Computed values

According to PBE0-D3(BJ), the gas-phase reaction ZnBr2 + NH3 → ZnBr(NH2) + HBr (remark: not checked against measurements) has a ΔH(298 K) of reaction of 122.1 kJ mol⁻¹ and a reaction entropy at 298 K and 1 bar of 18 J/(mol K).
According to r²SCAN-D4//ωB97X-D3(BJ), the gas-phase reaction Hf(CH3O)3Cp + Si(OH)2(OSiH3)2 → Hf(OSi(OH)(OSiH3)2)(CH3O)2Cp + CH3OH (second reactant: a molecular model of a geminal silanol; surface modeled: silica) (remark: not checked against measurements) has a molar reaction enthalpy ΔrH at T = 298 K of -32.5 kJ mol⁻¹.
At the CCSD(T)//ωB97X-D3(BJ) level, the gas-phase silylation Al(CH3)2Cl + SiH4 → Al(SiH3)(CH3)2 + HCl (remark: not checked against measurements) shows a molar reaction enthalpy ΔrH at T = 298 K of 171.3 kJ mol⁻¹.
According to r²SCAN-D4//ωB97X-D3(BJ), the gas-phase reaction Si(CH3)3(OCH3) + Si(OH)(NH2)3 → Si(CH3)3(OSi(NH2)3) + CH3OH (second reactant: a molecular model of a silanol on nitride; surface modeled: silicon nitride) (remark: not checked against measurements) has a molar reaction enthalpy ΔrH at T = 298 K of -18.7 kJ mol⁻¹.
At the r²SCAN-D4//PBE0-D3(BJ) level, the gas-phase reaction Cu(NEtMe) → Cu(NHMe) + C2H4 (remark: not checked against measurements) shows a ΔH(298 K) of reaction of 88.9 kJ mol⁻¹.
At the PW6B95-D3(BJ)//ωB97X-D3(BJ) level, the protolytic elimination of CH4 from Si(CH3)4 + HCOOH to form Si(CH3)3(OCHO) in the gas phase shows a molar reaction enthalpy ΔrH at T = 298 K of -111.4 kJ mol⁻¹.
According to r²SCAN-D4//ωB97X-D3(BJ), the gas-phase reaction Si(CH3)3(OCH3) + Si(OH)3(Si(OH)3) → Si(CH3)3(Si(OH)3) + Si(OH)3(OCH3) (second reactant: a molecular model of an oxygen vacancy, which is an Si-Si bond; surface modeled: silica) (remark: not checked against measurements) has a molar reaction enthalpy ΔrH at T = 298 K of -15.0 kJ mol⁻¹.
According to CCSD(T)//PBE0-D3(BJ), the gas-phase reaction CrO2Et2 → CrO2HEt + C2H4 (remark: not checked against measurements) has a ΔH(298 K) of reaction of 111.9 kJ mol⁻¹.
According to rev-vdW-DF2//PBE0-D3(BJ), the gas-phase reaction Co(acac)2 → Co(CH3C(O)CHCO)(acac) + CH3 (acac: acetylacetonate) (remark: not checked against measurements; a ground state's spin is unsure) has an enthalpy change for the reaction at 298 K of 271.0 kJ mol⁻¹.
At the r²SCAN-D4//PBE0-D3(BJ) level, the gas-phase reaction InH2Et → InH + C2H6 (remark: not checked against measurements) shows a ΔH(298 K) of reaction of -23.2 kJ mol⁻¹.
At the CCSD(T)//ωB97X-D3(BJ) level, the metathesis reaction NbF5 + SiH2Cl2 → NbClF4 + SiH2ClF in the gas phase (remark: not checked against measurements) shows a molar reaction enthalpy ΔrH at T = 298 K of -20.8 kJ mol⁻¹.
According to PW6B95-D3(BJ)//ωB97X-D3(BJ), the gas-phase oxidative addition Rh(C2H4)Cp + NH3 → RhH(C2H4)(NH2)Cp (remark: the same calculation in ωB97M-V missed its lab check on transition metals' reaction enthalpies) has a molar reaction enthalpy ΔrH at T = 298 K of 1.6 kJ mol⁻¹.
According to r²SCAN-D4//ωB97X-D3(BJ), the gas-phase protolysis CrO2Cl2 + HCOOH → CrO2(HCOO)Cl + HCl (remark: the same calculation in ωB97M-V missed its lab check on transition metals' reaction enthalpies) has a molar reaction enthalpy ΔrH at T = 298 K of 34.2 kJ mol⁻¹.
At the ωB97M(2)//PBE0-D3(BJ) level, the gas-phase reaction SiF3(NiPr2) → SiHF3 + iPrN=CMe2 (remark: not checked against measurements) shows a ΔH(298 K) of reaction of 141.6 kJ mol⁻¹.
At the PBE0-D3(BJ)//ωB97X-D3(BJ) level, the silylation channel of the gas-phase Ti(CH3)Cl3 + Si2H6 reaction leading to Ti(SiH3)Cl3 + SiH3CH3 (remark: not checked against measurements) shows a molar reaction enthalpy ΔrH at T = 298 K of 6.3 kJ mol⁻¹.
At the PW6B95-D3(BJ)//ωB97X-D3(BJ) level, the gas-phase reaction C6H5NH2 + Si(OCH3)(OSiH3)3 → Si(OH)(OSiH3)3 + C6H5NHCH3 (second reactant: a molecular model of a methoxy group; surface modeled: silica) (remark: not checked against measurements) shows a molar reaction enthalpy ΔrH at T = 298 K of -23.6 kJ mol⁻¹.
At the PW6B95-D3(BJ)//ωB97X-D3(BJ) level, the oxidative addition reaction RhCl(CO)2 + HI → RhHClI(CO)2 in the gas phase (remark: the same calculation in ωB97M-V missed its lab check on transition metals' reaction enthalpies) shows a molar reaction enthalpy ΔrH at T = 298 K of -72.8 kJ mol⁻¹.
At the CCSD(T)//PBE0-D3(BJ) level, the gas-phase reaction cyclo[CH(CH(CH3)2)CH2CH2CH(CH3)CH2CH2] → cyclo[CH(CH3)CH2CH2CHCH2CH2] + CH3CHCH3 (remark: not checked against measurements) shows an enthalpy change for the reaction at 298 K of 351.1 kJ mol⁻¹.
At the r²SCAN-D4//PBE0-D3(BJ) level, the gas-phase reaction SnMe(NMe2)3 + H2O → SnMe(NMe2)2(OH) + HNMe2 (remark: not checked against measurements) shows a ΔH(298 K) of reaction of -32.4 kJ mol⁻¹.
At the rev-vdW-DF2//PBE0-D3(BJ) level, the gas-phase reaction (CH3)2NNH2 → CH3NNH2 + CH3 (remark: not checked against measurements) shows an enthalpy change for the reaction at 298 K of 256.4 kJ mol⁻¹.
According to PBE0-D3(BJ), the gas-phase reaction Si(OH)(OtBu)3 + HF → SiF(OH)(OtBu)2 + tBuOH (remark: not checked against measurements) has a ΔH(298 K) of reaction of -33.9 kJ mol⁻¹ and a reaction entropy at 298 K and 1 bar of 55 J/(mol K).
At the ωB97M-V//ωB97X-D3(BJ) level, the gas-phase ligand exchange Ru(C2H5)Cp(CO)2 + SiH3N(CH3)2 → Ru(N(CH3)2)Cp(CO)2 + SiH3CH2CH3 (remark: not checked against measurements) shows a molar reaction enthalpy ΔrH at T = 298 K of 71.1 kJ mol⁻¹, a reaction Gibbs energy ΔrG at 100 °C and 1 bar of 74.7 kJ mol⁻¹, a reaction Gibbs energy ΔrG at 200 °C and 1 bar of 75.6 kJ mol⁻¹, a reaction Gibbs energy ΔrG at 300 °C and 1 bar of 76.5 kJ mol⁻¹ and a reaction Gibbs energy ΔrG at 400 °C and 1 bar of 77.3 kJ mol⁻¹.
At the ωB97M-V//PBE0-D3(BJ) level, the gas-phase reaction SiCl3OCH(CH2N(CH3)2)(CH3) → CH3N(CH3)CH2CHCH2 + SiCl3OH (remark: not checked against measurements) shows an enthalpy change for the reaction at 298 K of 79.8 kJ mol⁻¹.
At the r²SCAN-D4//ωB97X-D3(BJ) level, the gas-phase ligand exchange NbF5 + BCl3 → NbClF4 + BCl2F (remark: not checked against measurements) shows a molar reaction enthalpy ΔrH at T = 298 K of -32.4 kJ mol⁻¹.